Simulation summary

an extra Co atom in amorphous SiOₓ with x = 1.5, mean over cells' lowest sites by r²SCAN+rVV10 on r²SCAN geometries (remark: not checked against measurements; the glass is a bond-switching model) => charge-state transition level (+1/0) referenced to the VBM 1.07 eV, charge-state transition level (0/-1) referenced to the VBM 1.90 eV
additional N atom in a-TaC, in one cell, at the highest saddle of the easiest endless path, with nearby atoms C 1.35, Ta 2.01, Ta 2.06 Å away by r²SCAN (remark: a learned potential made the glass) => Bader charge on N -1.50 e, approximate partial molar volume of nitrogen (per atom) 9.7 Å3, maximum host-atom displacement d_max (found for carbon) 0.48 angstrom
β-Si3N4(10-10) with 4.5 NH2 and 4.5 NH per nm², gain peak (mostly the symmetric C-H stretch of CH3 bonded to N) in the infrared difference spectrum (after less before, reacting groups only, field normal to the surface, 20 cm-1 line width) of the step N-H* + Hf(NMe2)4 → N-Hf(NMe2)3* + HNMe2, 1.3 nm² cell by r²SCAN+rVV10 (remark: not checked against measurements; the product may have lower forms) => infrared intensity per cell of a single line as high as the gain peak 180 km/mol
H-covered Ge(111) with one adatom bound to each topmost Ge, etch step (*Ge)GeH(OH)2 + H2O(g) → *GeH + GeH(OH)3(g) (H2O breaking the last Ge-Ge back bond), cell area 1.25 nm² by r²SCAN+rVV10 => ZPE correction to Ea (adsorbed state → TS) -0.06 eV, change in zero-point energy from the separated reactants to the transition state 0.04 eV, ZPE correction to the reactant adsorption energy 0.1 eV, change in zero-point energy from isolated reactants to isolated products -0.04 eV
amorphous indium gallium zinc oxide with an atomic ratio of In:Ga:Zn = 5:1:3, Zn atom (bonded to 4 O; 2.51 Å from the defect) at interstitial H (charge -1; as a hydroxyl; nearest metals Zn at 2.4 Å, Zn at 2.5 Å, In at 2.7 Å, In at 3.0 Å and Zn at 3.1 Å) by r²SCAN (remark: not checked against measurements; a learned potential made the glass; it may ionize in a larger cell; metals trap two of the electrons, and in HSE06 such forms are almost never as stable as charge +1; without the cell's charged background, about 0.2 eV higher per unit of positive charge; with the core hole its sign may differ) => initial-state Zn 1s core-level binding energy shift relative to the Zn average in the defect-free film 0.60 eV, initial-state Zn 1s core-level binding energy shift relative to the same atom in the defect-free structure 0.40 eV
fluorine-terminated anatase TiO2(101) (5.2 terminal F/nm², 5.2 bridging F/nm²), Cl atom (in Cl2MoO2; bonded to Mo; one of 2 alike) of reacted MoO2Cl2 (turned into Cl2FMoO2 (with F from the slab, on F and Ti)), surface coverage 0.86 nm⁻² by PBEsol ΔSCF on r²SCAN+rVV10 geometries (remark: its lab check passed, but had no case like this; other products may be lower) => Cl 2p3/2 BE (vs. E_vac of the adsorbate-free surface, one-point calibration to experiment) 205.38 eV
BN (F-43m), Co on B's site, net spin 1 μB at charge +1 and 2 μB at charge 0 by HISS (remark: this method missed its lab check) => charge-state transition level (+1/0) referenced to the VBM 1.11 eV, charge-state transition level (+1/0) under the CBM 5.54 eV
indium gallium oxide (amorphous, 1 In per 2 Ga), O atom (bonded to 2 In and 2 Ga; 3.02 Å from the defect) at interstitial H (charge +1; as a hydroxyl; nearest metals Ga at 2.4 Å, In at 2.6 Å, In at 2.7 Å, In at 3.0 Å and Ga at 3.1 Å) by LAK on r²SCAN geometries (remark: such values missed their lab check; a learned potential made the glass) => ¹⁷O quadrupole coupling C_Q (eQV_zz/h) 3.01 MHz
adsorbed CH3CH(CH3)CH3 → adsorbed CH3CH(CH2)CH3 + adsorbed H on η2-CuAl(001) with Al/Cu termination, lattice axes labelled so that b < c < a by r²SCAN+rVV10//rev-vdW-DF2 (remark: not checked against measurements) => reaction energy with each species adsorbed separately 0.06 eV
Si-I, nearest-neighbor Mn(i)–Au(Si) pair, charge -1, spin 5/2, about C3v symmetry, nucleus: Si with 4 Si at 2.32 to 2.36 Å, 4.82 Å from the atom with the most spin, mean of 3 alike by PBEsol on HSE06 geometries (remark: not a gapped ground state in this method; sensitive to the k-mesh) => site spin magnetisation (Voronoi-cell integration) 0.050 electrons
amorphous indium gallium zinc oxide with an atomic ratio of In:Ga:Zn = 3:1:1, O atom (bonded to 2 In and 2 Zn; 2.96 Å from the defect) at an O vacancy (charge 0; the missing O was bonded to 3 In and 1 Zn; nearest metals In at 2.0 Å, In at 2.1 Å, Zn at 2.5 Å, In at 2.7 Å and Zn at 2.9 Å) by r²SCAN (remark: not checked against measurements; a learned potential made the glass; it may ionize in a larger cell; with the core hole its sign may differ) => initial-state O 1s core-level binding energy shift relative to the O average in the defect-free film 0.04 eV, initial-state O 1s core-level binding energy shift relative to the same atom in the defect-free structure 0.12 eV
surface-fluorinated α-Al2O3(0001), 15.3 F nm⁻², ligand transfer F* + Si(CH3)3(OCH3) → OCH3* + SiF(CH3)3, which hands OCH3 to a top Al atom (originally bonded to 3 O and 3 F), 1.37 nm² supercell by HSE06-D3(BJ)//r²SCAN+rVV10 (remark: not checked against measurements) => binding energy of the reactant on the surface before reaction (negative if bound) -0.50 eV, reaction energy with the surface in its lowest-energy configuration found, separated reactants to separated products -0.43 eV
reaction Si(OH)3-OZr(OH)3 + H2O assisted by H3PO4 (aqueous Si–O cleavage, Zr silicate cluster model), 3 additional explicit water molecules, 1 M etchant, associative mechanism by LC-ωPBE-D3(BJ)/SMD//B3LYP-D4 (remark: this method missed its lab check; includes the metal's uptake of water; the metal may hold too few waters; forms with a further bridge, which can be much lower, were left out) => G(TS3, Si-O breaking) − ΣG(isolated reactants) at 25 °C 14.7 kJ mol⁻¹
Al(CH3)3(ads) → Al(CH3)2(ads) + CH3(ads) on the Al-terminated (110) surface of Al3Ta at a N(CH3)2 precoverage of 3.6 nm⁻², supercell area of 1.4 nm² by rev-vdW-DF2 (remark: this method missed its lab check on clean surfaces' barriers; the saddle has no imaginary mode on a rigid slab; the layer rearranges into a higher form than its reference, and a lower one may exist; the barrier may be too low, as DFT didn't follow the whole path; the saddle is mainly another motion than the bond's breaking; it binds differently on the clean surface; the clean surface's value is doubtful) => coverage-induced shift of the transition-state energy from its clean-surface value, both relative to the gas phase 1.18 eV
Si on Ru's site in amorphous Ru80P20, mean over sites by r²SCAN (remark: this method missed its lab check; a learned potential made the glass; sites were chosen for an easy hop of the host's atom) => vacancy-hop activation energy relative to Ru self-diffusion (migration barrier difference minus binding energy) -0.45 eV
bare CoSi2(111), ending in a Si-Co-Si trilayer, ordered monolayer of the carboxylic acid C5H10O2 (R-COOH → RCOO* + ½ H2, R = butyl), molecular coverage 5.47 nm⁻², 2 per periodic cell by rev-vdW-DF2 (remark: not checked against measurements) => substrate work function before coating 5.31 eV